| Crystal | Case | Functional | Remark | Effective phonon energy ħΩ in charge state -1, along the -1/-2 configuration coordinate [meV] | Reorganisation energy λ for q = -2, starting at the q = -1 equilibrium geometry [eV] | Huang–Rhys factor S for relaxation in charge state -2 from the geometry of charge state -1 | Effective phonon energy ħΩ in charge state -2, along the -1/-2 configuration coordinate [meV] | Free-to-bound emission linewidth at 0 K (electron capture in charge state -1) [eV] |
|---|---|---|---|---|---|---|---|---|
| m-HfO2 | Ti_Hf-Mg_Hf associate, overall spin moment 1 μB when the defect charge is -1, 0 μB when it is -2 | HSE06 | one charge is never the lowest (negative U); such values missed their lab check | 28 | 1.42 | 39 | 32 | 0.57 |